First-principles data

formula  symmetry  case  functional  strain-induced change in total energy [meV atom⁻¹]  uniaxial stress (+ tensile, − compressive) [GPa]
Al₄P₃Sb  #38  ε_[100] = -1.2%, uniaxial  DFT (PBEsol)  1.143  -1.334